monoclinic Mn<sub>5</sub>PdPt<sub>4</sub>(3 0 -1) in C2/m was studied in r2SCAN, where its electron work function equals 4.41 eV.
cubic Ca<sub>8</sub>La<sub>12</sub>Fe<sub>8</sub>AgC<sub>12</sub>Sb<sub>7</sub> in Fm-3m was studied in r2SCAN, where its average volume per atom equals 21.7 A^3/atom.